| Formula | Symmetry | System | Theory | VBM depth below vacuum [eV] |
|---|---|---|---|---|
| HgCdO2 | R-3m | (10-14) surface, ending in O over HgCd, from the bulk band edges | r²SCAN | 6.57 |